At the PBEsol level, Mg$_2$ZnO$_3$ (#71) (under +1.5% of biaxial strain in the (001) plane ({110} on the underlying cubic axes)) shows a calculated largest energy gap near the Fermi level of 2.691 eV and a calculated energy gap between occupied and unoccupied states of 2.691 eV. At the SevenNet-0 (machine-learned potential) level, a (010) slab of alumotantite (AlTaO$_4$) (11.3 Å film) shows a surface energy γ of 1.07 J/m^2.